DFT results

According to r2SCAN+rVV10, TbPbRbBr$_{6}$ (P-31c, No. 163) has an energy of formation of -1.74 eV/atom.

At the r2SCAN meta-GGA level, Au$_{2}$Ag$_{3}$Sc$_{4}$ (P-3m1, No. 164) shows an energy of formation of -0.47 eV/atom.

At the r2SCAN meta-GGA level, InZn$_{2}$Ca$_{3}$ (Cmmm, No. 65) shows an energy of formation of -0.35 eV/atom.

According to r2SCAN meta-GGA, LiTi$_{3}$NbP$_{6}$O$_{24}$ (R3, No. 146) has an energy of formation of -2.73 eV/atom.